Computed values

According to r²SCAN+D3(BJ), Nb2Se (space group P4/nmm, No. 129) has an electronic DOS in a window of about ±0.4 eV centered on the Fermi energy of 0.540 states/eV per atom and a maximum zone-centre vibrational frequency of the computational cell of 263.9 cm^-1.

According to BEEF-vdW, Al2NiY (space group P4/mmm, No. 123) has an electronic DOS in a window of about ±0.4 eV centered on the Fermi energy of 0.663 states/eV per atom.

At the HSE level, CuPt (space group Pmma) shows an electronic DOS in a window of about ±0.4 eV centered on the Fermi energy of 0.451 states/eV per atom and a maximum zone-centre vibrational frequency of the computational cell of 225.9 cm^-1.

According to GGA-PBEsol, AgCo4ZnZr4 (space group C2/m, No. 12) has an electronic DOS in a window of about ±0.4 eV centered on the Fermi energy of 0.925 states/eV per atom, an arithmetic mean of the Voigt and Reuss shear moduli of 41.71 GPa, an isotropic Young's modulus in the Voigt–Reuss–Hill (VRH) scheme of 115.0 GPa, a maximum zone-centre vibrational frequency of the computational cell of 270.1 cm^-1, a ΔH_mix relative to Zr2Co2Ag (Immm) and Zr2Co2Zn (Immm) of -0.875 meV per atom and a Poisson's ratio from the Hill-averaged bulk and shear moduli of 0.379.

At the DFT-LDA level, CdPd (space group Pmma, No. 51) shows an electronic DOS in a window of about ±0.4 eV centered on the Fermi energy of 0.324 states/eV per atom.

At the GGA-PBEsol level, Au9Nb2Ti (space group P-3m1, No. 164) (remark: doubtful: two programs disagree under PBEsol) shows an electronic DOS in a window of about ±0.4 eV centered on the Fermi energy of 1.250 states/eV per atom and a maximum spin magnetic moment on a single atom of 1.360 μ_B.

According to r²SCAN, Ba10LaSr (space group I4/mmm, No. 139) has an electronic DOS in a window of about ±0.4 eV centered on the Fermi energy of 1.432 states/eV per atom, an arithmetic mean of the Voigt and Reuss shear moduli of 6.49 GPa, an isotropic Young's modulus in the Voigt–Reuss–Hill (VRH) scheme of 15.83 GPa, a stiffness matrix element C11 of 20.69 GPa, a stiffness matrix element C12 of 1.20 GPa and a stiffness matrix element C13 of 7.20 GPa.

According to rev-vdW-DF2, NbSe (space group P-6m2, No. 187) has an electronic DOS in a window of about ±0.4 eV centered on the Fermi energy of 0.715 states/eV per atom.

According to rVV10, ordered TiS1.5Se0.5 (space group C2/m, No. 12) has an electronic DOS in a window of about ±0.4 eV centered on the Fermi energy of 0.321 states/eV per atom.

According to GGA-PBEsol, CrNi10V (space group C2/m, No. 12) has an electronic DOS in a window of about ±0.4 eV centered on the Fermi energy of 1.307 states/eV per atom, a spin polarisation in the vicinity of the Fermi level of 8.29 %, an arithmetic mean of the Voigt and Reuss shear moduli of 108.0 GPa, an isotropic Young's modulus in the Voigt–Reuss–Hill (VRH) scheme of 280.9 GPa, a maximum zone-centre vibrational frequency of the computational cell of 307.5 cm^-1 and a maximum spin magnetic moment on a single atom of 1.128 μ_B.

According to MS-B86bl, SnGe7C4 (space group P3m1) has an electronic DOS in a window of about ±0.4 eV centered on the Fermi energy of 0.144 states/eV per atom.

At the optB86b-vdW level, layered LiMoO2 (space group R-3m, No. 166) shows an electronic DOS in a window of about ±0.4 eV centered on the Fermi energy of 0.248 states/eV per atom.

According to r²SCAN+rVV10, NaCl-type SbSc has an electronic DOS in a window of about ±0.4 eV centered on the Fermi energy of 0.163 states/eV per atom.

According to LAK, YNi3Al4 (space group Im-3m) has an electronic DOS in a window of about ±0.4 eV centered on the Fermi energy of 0.853 states/eV per atom.

According to rev-vdW-DF2, Ta5Ge (space group P2/m) has an electronic DOS in a window of about ±0.4 eV centered on the Fermi energy of 0.798 states/eV per atom.

According to HSE, Co2FeMnNi6 (space group Pm, No. 6) (remark: doubtful: the cell isn't fully relaxed) has an electronic DOS in a window of about ±0.4 eV centered on the Fermi energy of 0.336 states/eV per atom, a spin polarisation in the vicinity of the Fermi level of -34.89 % and a maximum spin magnetic moment on a single atom of 3.936 μ_B.

At the HSE level, Ti4Ta4SiGe3 (space group Amm2) (on the lattice of Zr4Ta4SiGe3) shows an electronic DOS in a window of about ±0.4 eV centered on the Fermi energy of 0.457 states/eV per atom.

According to r²SCAN, FeIn3 (space group P42/mnm, No. 136) (on the lattice of RuIn3) has an electronic DOS in a window of about ±0.4 eV centered on the Fermi energy of 0.446 states/eV per atom, a spin polarisation in the vicinity of the Fermi level of -1.39 % and a maximum spin magnetic moment on a single atom of 2.475 μ_B.

According to GGA-PBEsol, GeRu3SiZn (space group I4/mmm, No. 139) has an electronic DOS in a window of about ±0.4 eV centered on the Fermi energy of 0.612 states/eV per atom, an arithmetic mean of the Voigt and Reuss shear moduli of 86.96 GPa, an isotropic Young's modulus in the Voigt–Reuss–Hill (VRH) scheme of 231.8 GPa, a maximum zone-centre vibrational frequency of the computational cell of 327.6 cm^-1, a Poisson's ratio from the Hill-averaged bulk and shear moduli of 0.333 and a vL (polycrystal) of 5.897 km s⁻¹.

At the rev-vdW-DF2 level, C2VW (space group P31m, No. 157) shows an electronic DOS in a window of about ±0.4 eV centered on the Fermi energy of 0.384 states/eV per atom.

At the GGA-PBEsol level, AgBa3Cu2O6 (space group C2/m, No. 12) shows an electronic DOS in a window of about ±0.4 eV centered on the Fermi energy of 0.293 states/eV per atom, an arithmetic mean of the Voigt and Reuss shear moduli of 54.28 GPa, an isotropic Young's modulus in the Voigt–Reuss–Hill (VRH) scheme of 138.9 GPa, a maximum zone-centre vibrational frequency of the computational cell of 474.1 cm^-1, a ΔH_mix relative to BaCuO2 (P4/mmm) and BaAgO2 (P4/mmm) of -7.221 meV per atom and a Poisson's ratio from the Hill-averaged bulk and shear moduli of 0.280.

According to GGA-PBEsol, AlCrGa3 (space group R-3m, No. 166) (remark: doubtful) has an electronic DOS in a window of about ±0.4 eV centered on the Fermi energy of 0.224 states/eV per atom.

According to r²SCAN, La2Rh4ZnIn5 (space group Cmmm) (remark: doubtful) has an electronic DOS in a window of about ±0.4 eV centered on the Fermi energy of 0.622 states/eV per atom.

At the r²SCAN+D3(BJ) level, Hf2TeSe5 (space group Pm) shows an electronic DOS in a window of about ±0.4 eV centered on the Fermi energy of 0.091 states/eV per atom, a maximum zone-centre vibrational frequency of the computational cell of 287.2 cm^-1 and a ΔH_mix relative to HfSe3 (P21/m) and HfTe3 (P21/m) of -8.190 meV per atom.

According to r²SCAN, Ba3BrPbSbSe2 (space group Immm, No. 71) has an electronic DOS in a window of about ±0.4 eV centered on the Fermi energy of 0.115 states/eV per atom and a maximum zone-centre vibrational frequency of the computational cell of 134.6 cm^-1.

At the r²SCAN level, AlHf8Pb3 (space group P422, No. 89) shows an electronic DOS in a window of about ±0.4 eV centered on the Fermi energy of 0.527 states/eV per atom and a maximum zone-centre vibrational frequency of the computational cell of 328.1 cm^-1.

According to GGA-PBEsol, Pt3Si2 (space group Cmcm, No. 63) has an electronic DOS in a window of about ±0.4 eV centered on the Fermi energy of 0.325 states/eV per atom, an arithmetic mean of the Voigt and Reuss shear moduli of 65.27 GPa, an isotropic Young's modulus in the Voigt–Reuss–Hill (VRH) scheme of 178.3 GPa, a maximum zone-centre vibrational frequency of the computational cell of 373.5 cm^-1, a Poisson's ratio from the Hill-averaged bulk and shear moduli of 0.366 and a vL (polycrystal) of 4.636 km s⁻¹.

According to LAK, AlAuPd4 (space group P-1, No. 2) has an electronic DOS in a window of about ±0.4 eV centered on the Fermi energy of 0.500 states/eV per atom.

At the DFT-LDA level, Ge5Pb (space group P-4m2, No. 115) shows an electronic DOS in a window of about ±0.4 eV centered on the Fermi energy of 0.143 states/eV per atom.

At the optB86b-vdW level, AlGa4InNi6 (space group I4/mmm, No. 139) shows an electronic DOS in a window of about ±0.4 eV centered on the Fermi energy of 0.443 states/eV per atom.

According to r²SCAN, BaCa2MgSr2 (space group I-4m2, No. 119) has an electronic DOS in a window of about ±0.4 eV centered on the Fermi energy of 1.166 states/eV per atom, a maximum zone-centre vibrational frequency of the computational cell of 179.1 cm^-1 and a ΔH_mix relative to BaCa4Mg (P4/mmm) and BaSr4Mg (P4/mmm) of 8.108 meV per atom.

At the WC level, ordered Sc3Ta0.5Nb0.5O (space group Fm-3m, No. 225) shows an electronic DOS in a window of about ±0.4 eV centered on the Fermi energy of 1.117 states/eV per atom.